First-principles data

B2GP-PLYP-D3(BJ)//ωB97X-D3(BJ) gives the formation of the CuO⁺/O⁻ ion pair in electron collisions with free CuO₂ molecules (remark: not checked against measurements; the double hybrid and the other functionals disagree; a ground state's spin is unsure) a thermochemical threshold at 0 K of 9.70 eV.
ωB97M-V//ωB97X-D3(BJ) predicts that the gas-phase dissociative electron attachment e⁻ + MgCl(NEt2) → MgCl + NEt2⁻ (remark: not checked against measurements) has a thermochemical threshold at 0 K of 2.39 eV.
r2SCAN-D4//ωB97X-D3(BJ) predicts that the gas-phase ion-pair formation e⁻ + InH2Me → InH2⁺ + CH3⁻ + e⁻ (remark: not checked against measurements) has a thermochemical threshold at 0 K of 9.39 eV.
r2SCAN-D4//ωB97X-D3(BJ) gives the gas-phase dissociative ionization e⁻ + Sn(OtBu)3 → Sn(OtBu)2⁺ + OtBu + 2 e⁻ (remark: not checked against measurements) a thermochemical threshold at 0 K of 9.71 eV.
B2GP-PLYP-D3(BJ)//ωB97X-D3(BJ) gives the gas-phase dissociative electron attachment e⁻ + GaMe(NMe2) → GaMe + NMe2⁻ (remark: not checked against measurements) a thermochemical threshold at 0 K of 1.17 eV.
r2SCAN-D4//ωB97X-D3(BJ) predicts that the gas-phase dissociative ionization e⁻ + GaMe(NMe2) → GaMe⁺ + NMe2 + 2 e⁻ (remark: not checked against measurements) has a thermochemical threshold at 0 K of 9.31 eV.
B2GP-PLYP-D3(BJ)//ωB97X-D3(BJ) predicts that the gas-phase dissociative ionization e⁻ + C6F12O → i-C3F7⁺ + CF3CF2CO + 2 e⁻ (parent molecule: perfluoro(2-methyl-3-pentanone)) (remark: this method's mean absolute error is over its lab check's limit) has a thermochemical threshold at 0 K of 13.18 eV.
PBE0-D3(BJ)//ωB97X-D3(BJ) gives the process In(O₂CH)₂(g) + e⁻ → In(O₂CH)(g) + O₂CH⁺(g, rearranged) + 2e⁻ (remark: not checked against measurements) a thermochemical threshold at 0 K of 9.73 eV.
B2GP-PLYP-D3(BJ)//ωB97X-D3(BJ) gives the gas-phase dissociative ionization e⁻ + PH2(NEtMe) → PH(NEtMe)⁺ + H + 2 e⁻ (remark: not checked against measurements) a thermochemical threshold at 0 K of 9.56 eV.
r2SCAN-D4//ωB97X-D3(BJ) predicts that the gas-phase dissociative ionization e⁻ + SnCl2(SMe2) → SnCl(SMe2) + Cl⁺ + 2 e⁻ (remark: not checked against measurements) has a thermochemical threshold at 0 K of 17.07 eV.
CCSD(T)//ωB97X-D3(BJ) gives SiN⁻ formation by electron attachment to gas-phase HNSi with loss of a neutral hydrogen atom (parent molecule: iminosilylene) (remark: not checked against measurements) a thermochemical threshold at 0 K of 2.39 eV.
r2SCAN-D4//ωB97X-D3(BJ) predicts that the formation of the SCl⁺/O⁻ ion pair in electron collisions with free SOCl molecules (remark: not checked against measurements) has a thermochemical threshold at 0 K of 12.99 eV.
r2SCAN-D4//ωB97X-D3(BJ) predicts that the formation of the ClO⁺/Cl⁻ ion pair in electron collisions with free Cl₂O molecules (remark: not checked against measurements) has a thermochemical threshold at 0 K of 8.43 eV.
PBE0-D3(BJ)//ωB97X-D3(BJ) predicts that the gas-phase dissociative electron attachment e⁻ + i-C3F7OCH3 → (CF3)2CFOCH2 + H⁻ (parent molecule: heptafluoroisopropyl methyl ether) (remark: not checked against measurements) has a thermochemical threshold at 0 K of 3.50 eV.
ωB97M-V//ωB97X-D3(BJ) predicts that the gas-phase dissociative ionization e⁻ + Rh(C5Me5)(CO) → Rh(C5Me5) + CO⁺ + 2 e⁻ (remark: not checked against measurements; a ground state's spin is unsure) has a thermochemical threshold at 0 K of 16.08 eV.
r2SCAN-D4//ωB97X-D3(BJ) predicts that the gas-phase dissociative ionization e⁻ + ZnMe2(NCMe) → ZnMe2 + MeCN⁺ + 2 e⁻ (NCMe: acetonitrile) (remark: not checked against measurements) has a thermochemical threshold at 0 K of 11.85 eV.
PBE0-D3(BJ)//ωB97X-D3(BJ) predicts that the gas-phase dissociative ionization e⁻ + Al2Me6 → AlMe3⁺ + AlMe3 + 2 e⁻ (remark: not checked against measurements) has a thermochemical threshold at 0 K of 9.70 eV.
r2SCAN-D4//ωB97X-D3(BJ) gives the gas-phase ion-pair formation e⁻ + Ru(C6H6)(chd) → Ru(chd)⁻ + C6H6⁺ + e⁻ (chd: 1,3-cyclohexadiene) (remark: not checked against measurements) a thermochemical threshold at 0 K of 11.64 eV.
CCSD(T)//ωB97X-D3(BJ) predicts that the gas-phase dissociative electron attachment e⁻ + BH2(NEt2) → BH(NEt2)⁻ + H (remark: not checked against measurements) has a thermochemical threshold at 0 K of 4.53 eV.
B2GP-PLYP-D3(BJ)//ωB97X-D3(BJ) predicts that the gas-phase ion-pair formation e⁻ + TiCl(OMe)3 → Ti(OMe)3⁺ + Cl⁻ + e⁻ (remark: not checked against measurements) has a thermochemical threshold at 0 K of 7.33 eV.
CCSD(T)//ωB97X-D3(BJ) predicts that the formation of the SiHClBr⁺/Br⁻ ion pair in electron collisions with free SiHClBr₂ molecules (remark: not checked against measurements) has a thermochemical threshold at 0 K of 8.34 eV.
r2SCAN-D4//ωB97X-D3(BJ) gives the gas-phase ion-pair formation e⁻ + Si(NsBu2) → Si⁻ + NsBu2⁺ (rearranged) + e⁻ (remark: not checked against measurements) a thermochemical threshold at 0 K of 6.77 eV.
CCSD(T)//ωB97X-D3(BJ) predicts that the gas-phase dissociative electron attachment e⁻ + HfHF2 → HfHF⁻ + F (remark: not checked against measurements) has a thermochemical threshold at 0 K of 6.23 eV.
PBE0-D3(BJ)//ωB97X-D3(BJ) predicts that the formation of the HfF₂⁺/H⁻ ion pair in electron collisions with free HfHF₂ molecules (remark: not checked against measurements) has a thermochemical threshold at 0 K of 9.98 eV.
B2GP-PLYP-D3(BJ)//ωB97X-D3(BJ) predicts that the gas-phase dissociative electron attachment e⁻ + Mo(NtBu)2Me → Mo(NtBu)Me + NtBu⁻ (remark: not checked against measurements; the double hybrid and the other functionals disagree) has a thermochemical threshold at 0 K of 5.10 eV.
B2GP-PLYP-D3(BJ)//ωB97X-D3(BJ) gives the gas-phase ion-pair formation e⁻ + AsH2(NMe2) → AsH(NMe2)⁺ + H⁻ + e⁻ (remark: not checked against measurements) a thermochemical threshold at 0 K of 8.93 eV.
r2SCAN-D4//ωB97X-D3(BJ) gives the gas-phase ion-pair formation e⁻ + B(AsH3) → B⁻ + AsH3⁺ + e⁻ (remark: not checked against measurements) a thermochemical threshold at 0 K of 9.63 eV.
PBE0-D3(BJ)//ωB97X-D3(BJ) predicts that the gas-phase dissociative ionization e⁻ + GaCl(NEtMe) → GaCl + NEtMe⁺ (rearranged) + 2 e⁻ (remark: not checked against measurements) has a thermochemical threshold at 0 K of 6.09 eV.
PBE0-D3(BJ)//ωB97X-D3(BJ) gives the gas-phase ion-pair formation e⁻ + PCl2(NEtMe) → PCl(NEtMe)⁺ + Cl⁻ + e⁻ (remark: not checked against measurements) a thermochemical threshold at 0 K of 6.56 eV.
B2GP-PLYP-D3(BJ)//ωB97X-D3(BJ) gives the gas-phase dissociative ionization e⁻ + ZnEt(CF3) → ZnEt + CF3⁺ + 2 e⁻ (remark: not checked against measurements) a thermochemical threshold at 0 K of 12.16 eV.
ωB97M-V//ωB97X-D3(BJ) predicts that the gas-phase dissociative electron attachment e⁻ + ZnMe(GeH3) → Zn(GeH3) + CH3⁻ (remark: not checked against measurements) has a thermochemical threshold at 0 K of 2.96 eV.
ωB97M-V//ωB97X-D3(BJ) gives the gas-phase dissociative electron attachment e⁻ + In(hmds) → In⁻ + hmds (hmds: bis(trimethylsilyl)amido) (remark: not checked against measurements; an atom's spin-orbit lowering may be too small) a thermochemical threshold at 0 K of 3.26 eV.